The ligand transfer F* + Ga(CH3)3 → CH3* + GaF(CH3)2, which hands CH3 to a top Al atom (originally bonded to 6 F) on α-AlF3(01-12) at its sixfold-coordinated site (1.92 nm² surface cell) was studied in HSE06-D3(BJ)//r²SCAN+rVV10 (remark: r2SCAN+rVV10 missed its lab check on barriers; a higher saddle may lie on the way; a more strongly bound state lies off this path; the barrier may be largely the molecule's release from another site; the saddle may be that of another motion), where its Ea,overall (largest rise from any state to a later one, incl. desorption) equals 2.20 eV.
The reaction O-Zr(NMe2)3* + H2O → O-Zr(NMe2)2(OH)* + HNMe2 (co-reactant's ligand exchange; following O-H* + Zr(NMe2)4 → O-Zr(NMe2)3* + HNMe2; the grafted Zr is bonded to two O and one OH of the surface) on hydroxylated monoclinic HfO2(001) surface bearing 7.6 bridging OH per nm² (1.06 nm² supercell) was studied in r²SCAN+rVV10 (remark: this method missed its lab check on barriers; a higher saddle may lie on the way; a lower path may exist; the barrier may be largely the molecule's release from another site; the path ends above the lowest product, and the step's own rise may be far lower), where its overall ΔE‡ including the desorption step (greatest rise from any state to any that follows it) equals 1.09 eV.
Within HSE06-D3(BJ)//r²SCAN+rVV10 with a ωB97M-V cluster correction, the reaction O-H* + O-Ga(NMe2)2* → (O)2Ga(NMe2)* + HNMe2 (later ligand exchange; following O-H* + Ga(NMe2)3 → O-Ga(NMe2)2* + HNMe2; the grafted Ga is bonded to one O and one OH of the surface) on OH-covered a-SiO2 with 4.1 OH sites per nm² (1.45 nm² supercell) (remark: r2SCAN+rVV10 missed its lab check on barriers; one patch of a glass that a learned potential made; the path ends above the lowest product, and the step's own rise may be far lower; the starting surface has a lower form) is found to have an overall ΔE‡ including the desorption step (greatest rise from any state to any that follows it) of 2.38 eV.
Within r²SCAN+rVV10 on rescaled rev-vdW-DF2 geometries, outward diffusion of B at the Mo(111) surface (1.9 B atoms/nm², from its most stable site 2.15 to 4.3 Å deep to that up to 2.15 Å deep) (remark: not checked against measurements) is found to have an overall energy barrier without zero-point correction of 1.62 eV.